We ran SevenNet-0 (machine-learned potential) on TiVO4 in I-4m2 (started as Imm2) (remark: without LO-TO splitting) and found that its highest zone-center phonon is 482 cm⁻¹.